At the r²SCAN level, NiCu8 in No. 139 shows an E_form of 0.01 eV/atom. At the HSEsol level, CoTi7(CO3)16 in No. 2 shows an E_form of -1.87 eV/atom. At the r²SCAN level, BiMoO4 in No. 13 shows an E_form of -1.76 eV/atom. At the r²SCAN level, Nb2NiSi2 in Immm shows an E_form of -0.77 eV/atom.